Computed values

According to r²SCAN, tetragonal La$_{2}$Ir$_{4}$Ge$_{3}$P (P$\bar{4}$m2) has an imaginary dielectric function ε$_{2}$ (interband only) at 0.5 eV of 51, an imaginary dielectric function ε$_{2}$ (interband only) at 0.75 eV of 46, an imaginary dielectric function ε$_{2}$ (interband only) at 1 eV of 32, an imaginary dielectric function ε$_{2}$ (interband only) at 1.25 eV of 30, an imaginary dielectric function ε$_{2}$ (interband only) at 1.5 eV of 21 and an imaginary dielectric function ε$_{2}$ (interband only) at 2 eV of 15.
According to r²SCAN, orthorhombic Ho$_{3}$Rh$_{3}$Ga$_{8}$ (Immm) has an imaginary dielectric function ε$_{2}$ (interband only) at 0.5 eV of 54, an imaginary dielectric function ε$_{2}$ (interband only) at 0.75 eV of 44, an imaginary dielectric function ε$_{2}$ (interband only) at 1 eV of 36, an imaginary dielectric function ε$_{2}$ (interband only) at 1.25 eV of 25, an imaginary dielectric function ε$_{2}$ (interband only) at 1.5 eV of 21 and an imaginary dielectric function ε$_{2}$ (interband only) at 2 eV of 21.
According to r²SCAN, orthorhombic Nb$_{2}$IrPd$_{2}$ (Immm) has an imaginary dielectric function ε$_{2}$ (interband only) at 3 eV of 23 and an imaginary dielectric function ε$_{2}$ (interband only) at 5 eV of 12.
According to r²SCAN, Zr5C3N2 (R-3m) has an imaginary dielectric function ε$_{2}$ (interband only) at 0.5 eV of 2.9, an imaginary dielectric function ε$_{2}$ (interband only) at 0.75 eV of 18, an imaginary dielectric function ε$_{2}$ (interband only) at 1 eV of 10, an imaginary dielectric function ε$_{2}$ (interband only) at 1.25 eV of 5.1, an imaginary dielectric function ε$_{2}$ (interband only) at 1.5 eV of 5.1 and an imaginary dielectric function ε$_{2}$ (interband only) at 2 eV of 4.0.